{"formula": "tetragonal Ge2HfTiO6", "sg": "I4mm", "xc": "DFT-PBEsol", "lowest optical phonon at the zone centre (negative if imaginary) [cm⁻¹]": -188.9, "mean electronic relative permittivity": 6.217, "long-wavelength refractive index (mean over directions)": 2.493, "birefringence (extraordinary less ordinary index)": -0.087}
{"formula": "L10 CoNi", "sg": "P4/mmm", "case": "at 15 GPa", "xc": "DFT-r2SCAN", "lowest optical phonon at the zone centre (negative if imaginary) [cm⁻¹]": 217.1}
{"formula": "trigonal Cd4Hg2STe5", "sg": "P3m1", "xc": "DFT (LDA)", "lowest optical phonon at the zone centre (negative if imaginary) [cm⁻¹]": 15.32}
{"formula": "cubic CaH2", "sg": "Fm-3m", "case": "at 1.5 GPa", "xc": "vdW-DF-C09", "lowest optical phonon at the zone centre (negative if imaginary) [cm⁻¹]": 711.8}
{"formula": "hcp Y", "sg": "P63/mmc", "case": "-1.5% uniaxial strain along [11-20]", "xc": "MEAM (force field)", "lowest optical phonon at the zone centre (negative if imaginary) [cm⁻¹]": 96.38}
{"formula": "trigonal Zr4Al2CN", "sg": "P-3m1", "xc": "PET-OMAD-S (machine-learned potential)", "lowest optical phonon at the zone centre (negative if imaginary) [cm⁻¹]": 67.67}
{"formula": "rhombohedral Ge3Si", "sg": "R-3m", "case": "+1.5% biaxial strain in the (0001) plane, other dimensions held", "xc": "Tersoff (force field)", "lowest optical phonon at the zone centre (negative if imaginary) [cm⁻¹]": 74.91}
{"formula": "rhombohedral Al2AsSb", "sg": "R3m", "xc": "WC", "lowest optical phonon at the zone centre (negative if imaginary) [cm⁻¹]": 58.31}
{"formula": "Zn2TiGeO6", "sg": "R3", "xc": "DFT-PBE", "lowest optical phonon at the zone centre (negative if imaginary) [cm⁻¹]": 99.48}
{"formula": "trigonal In2AlAsSb2", "sg": "P3m1", "case": "+2% biaxial strain in the (0001) plane", "xc": "PET-OMat-S (machine-learned potential)", "lowest optical phonon at the zone centre (negative if imaginary) [cm⁻¹]": 34.42}
{"formula": "cubic LaAlO3", "sg": "Pm-3m", "case": "-2% biaxial strain in the (001) plane", "xc": "PET-MAD-S 1.6 (machine-learned potential)", "lowest optical phonon at the zone centre (negative if imaginary) [cm⁻¹]": 159.4}
{"formula": "AuZr2", "sg": "I4/mmm", "xc": "PET-OMat-S (machine-learned potential)", "lowest optical phonon at the zone centre (negative if imaginary) [cm⁻¹]": 80.30}
{"formula": "monoclinic Na3Li2Cl5", "sg": "C2/m", "xc": "DFT-PBE", "lowest optical phonon at the zone centre (negative if imaginary) [cm⁻¹]": -55.22}
{"formula": "trigonal B2NP", "sg": "P3m1", "case": "+2% uniaxial strain along [0001]", "xc": "DFT-PBEsol", "lowest optical phonon at the zone centre (negative if imaginary) [cm⁻¹]": 275.6}
{"formula": "hexagonal In2SeS", "sg": "P63mc", "case": "at 1 GPa", "xc": "PBE+D3(BJ)", "lowest optical phonon at the zone centre (negative if imaginary) [cm⁻¹]": 24.05}
{"formula": "trigonal MgZn2O3", "sg": "P3m1", "case": "+1.5% biaxial strain in the (0001) plane", "xc": "DFT-PBE", "lowest optical phonon at the zone centre (negative if imaginary) [cm⁻¹]": 79.91}
{"formula": "CuPt-ordered GaAlAs2", "xc": "GFN1-xTB (tight binding)", "lowest optical phonon at the zone centre (negative if imaginary) [cm⁻¹]": 44.21}
{"formula": "TaWAl6", "sg": "P-6m2", "xc": "PET-OMat-S (machine-learned potential)", "lowest optical phonon at the zone centre (negative if imaginary) [cm⁻¹]": -106.9}
{"formula": "trigonal Mn2SeTe", "sg": "P3m1", "xc": "MACE-MPA-0 (machine-learned potential)", "remark": "not the ground state", "lowest optical phonon at the zone centre (negative if imaginary) [cm⁻¹]": 38.93}
{"formula": "trigonal BaCd2P2", "sg": "P-3m1", "case": "-0.8% biaxial strain in the (0001) plane", "xc": "DFT-PBE", "lowest optical phonon at the zone centre (negative if imaginary) [cm⁻¹]": 67.87}
{"formula": "LiAgB2C2", "sg": "P-3m1", "xc": "DFT-r2SCAN", "lowest optical phonon at the zone centre (negative if imaginary) [cm⁻¹]": -93.51}
{"formula": "ScAgI4", "sg": "P2/m", "xc": "PET-OMat-S+D3(BJ) (machine-learned potential)", "lowest optical phonon at the zone centre (negative if imaginary) [cm⁻¹]": 34.26}
{"formula": "hexagonal TiV", "sg": "P-6m2", "xc": "MACE-MPA-0 (machine-learned potential)", "lowest optical phonon at the zone centre (negative if imaginary) [cm⁻¹]": -82.93}
{"formula": "1T-TiSe2", "sg": "P-3m1", "case": "+0.8% biaxial strain in the (0001) plane", "xc": "rev-vdW-DF2", "lowest optical phonon at the zone centre (negative if imaginary) [cm⁻¹]": 138.1}